Formula & Case & Theory & Remark & Result \\
\hline
uncovered (0001) face of titanium & surface Ti atom (bonded to H and 9 Ti; 0.1 Å below the adsorbate-free surface's top heavy atom) beside reacted EtOH (split into C2H5O (on Ti) and H (on Ti)), surface coverage 0.84 nm⁻² & PBEsol ΔSCF on r2SCAN+rVV10 geometries & its lab check passed, but had no case like this; other products may be lower & Ti 2p3/2 BE (vs. E$_{F}$, one-point calibration to experiment) 453.63 eV; ΔE$_{B}$(Ti 2p3/2) relative to the substrate line -0.11 eV \\
anatase TiO$_{2}$(001) hydroxylated to 4.7 terminal OH groups/nm² & surface Ti atom (bonded to 5 O, and to O of the adsorbate; 1.5 Å below the adsorbate-free surface's top heavy atom) beside intact adsorbed BuPO3H2, surface coverage 0.78 nm⁻² & HSE06 ΔSCF on r2SCAN+rVV10 geometries & its lab check passed, but had no case like this; the real surface's full reconstruction is left out; its calibration, in a metal, may not carry over; less sure for a transition metal in a compound & Ti 2p3/2 core ionization energy (relative to the vacuum level of the surface with no adsorbate, calibrated using one experimental peak) 463.99 eV \\
Ti$_{3}$AlC(001)/monoclinic HfO$_{2}$(001)/Ti$_{3}$AlC(001) & Ti atom (bonded to 1 N at 2.08 Å, 1 O at 2.47 Å and 4 Al at 2.73 to 3.03 Å; bonded to the added N; in the electrode's outer plane) at N on C's site (2.1 Å into the electrode from the electrode's outer plane) in a stack & LAK ΔSCF on r2SCAN geometries & atoms' shifts narrowly missed their lab check; one small model of the interface; the stack's own moments are left out & Fermi-level-referenced Ti 2p3/2 binding energy (calibrated with one measured line) 454.30 eV; ΔE$_{B}$(Ti 2p) relative to the electrode-interior average without the defect 0.19 eV \\
amorphous HfO2 between TiN(001) electrodes & Ti atom (bonded to 1 H at 1.77 Å and 6 N at 2.11 to 2.17 Å; bonded to the added H; 2.1 Å into the electrode from the electrode's outer plane) at interstitial H (3.2 Å into the electrode from the electrode's outer plane) in a stack & r2SCAN ΔSCF & atoms' shifts narrowly missed their lab check; one small model of the interface; the stack has a lower, rebuilt form & Fermi-level-referenced Ti 2p3/2 binding energy (calibrated with one measured line) 454.99 eV; ΔE$_{B}$(Ti 2p) relative to the electrode-interior average without the defect -0.19 eV \\
clean (100) surface of TiN & surface Ti atom (bonded to 5 N, and to In of the adsorbate; 0.1 Å below the adsorbate-free surface's top heavy atom) beside the adsorbed product of the step InMe3 → InMe2* + Me*, surface coverage 0.86 nm⁻² & RPBE ΔSCF on r2SCAN+rVV10 geometries & its lab check passed, but had no case like this; its calibration, in a metal, may not carry over; the product may have lower forms & Ti 2p3/2 BE (vs. E$_{F}$, one-point calibration to experiment) 454.72 eV \\
bare TiSi$_{2}$ (001) substrate (C54 phase) & surface Ti atom (bonded to 7 Si, and to O and C of the adsorbate; level with the adsorbate-free surface's top heavy atom; one of 2 alike) beside intact adsorbed dicobalt hexacarbonyl tert-butylacetylene, surface coverage 0.64 nm⁻² & r2SCAN ΔSCF on r2SCAN+rVV10 geometries & its lab check passed, but had no case like this; the thin slab distorts; the surface is metastable, as it has a lower form; partly dissociated, with a bond stretched by over 18%; its calibration, in a metal, may not carry over & Ti 2p3/2 BE (vs. E$_{F}$, one-point calibration to experiment) 454.01 eV \\
TiN(001)/a-SiO$_{2}$/TiN(001) MIM structure with 1.7 added oxygen atoms per nm² & added Ti atom (bonded to 4 O at 1.85 to 2.02 Å and 1 N at 2.05 Å; 2.1 Å into the amorphous SiO2 from the electrode's outer plane) at Ti on Si's site (2.1 Å into the amorphous SiO2 from the electrode's outer plane) in a stack & PBEsol ΔSCF on r2SCAN geometries & atoms' shifts narrowly missed their lab check; one small model of the interface; a final state screened by an electron from the metal, up to 1 eV under the poorly screened one & Fermi-level-referenced Ti 2p3/2 binding energy (calibrated with one measured line) 456.33 eV; ΔE$_{B}$(Ti 2p) relative to the electrode-interior average without the defect 0.78 eV; initial-state component of the Ti 2p binding-energy shift, referenced to the average peak position inside the electrode in the defect-free structure 0.93 eV; contribution of final-state effects to the titanium 2p XPS shift from the mean peak position inside the electrode of the defect-free system -0.15 eV \\
uncovered (111) face of iridium & Ti atom (in Cl3Ti; bonded to 3 Cl, and to 3 Ir of the surface) of the adsorbed product of the step TiCl4 → TiCl3* + Cl*, surface coverage 0.98 nm⁻² & RPBE ΔSCF on r2SCAN+rVV10 geometries & its lab check passed, but had no case like this; its calibration, in a metal, may not carry over; the product may have lower forms; less sure for a transition metal in a compound & Ti 2p3/2 BE (vs. E$_{F}$, one-point calibration to experiment) 455.09 eV \\
uncovered (111) face of rhodium & Ti atom (in Cl2Ti; bonded to 2 Cl, and to 4 Rh of the surface) of the adsorbed product of the step TiCl3* → TiCl2* + Cl* (earlier: TiCl4 dissociates at its bond to Cl), surface coverage 1.01 nm⁻² & RPBE ΔSCF on r2SCAN+rVV10 geometries & its lab check passed, but had no case like this; its calibration, in a metal, may not carry over; the product may have lower forms; less sure for a transition metal in a compound & Ti 2p3/2 BE (vs. E$_{F}$, one-point calibration to experiment) 454.49 eV \\
orthorhombic Hf$_{0.5}$Zr$_{0.5}$O$_{2}$ sandwiched between two TiN(111) electrodes with 5.6 extra O/nm² & Ti atom (bonded to 5 N at 2.04 to 2.15 Å and 1 O at 2.23 Å; bonded to the added O; 2.3 Å into the electrode from the electrode's outer plane that the polarization points towards) at O on N's site (3.5 Å into the electrode from the electrode's outer plane that the polarization points towards) in a stack & PBEsol ΔSCF on r2SCAN geometries & atoms' shifts narrowly missed their lab check; one small model of the interface; the oxide has a head-to-head domain wall & Fermi-level-referenced Ti 2p3/2 binding energy (calibrated with one measured line) 455.53 eV; ΔE$_{B}$(Ti 2p) relative to the electrode-interior average without the defect -0.06 eV; initial-state component of the Ti 2p binding-energy shift, referenced to the average peak position inside the electrode in the defect-free structure -0.05 eV; contribution of final-state effects to the titanium 2p XPS shift from the mean peak position inside the electrode of the defect-free system -0.01 eV \\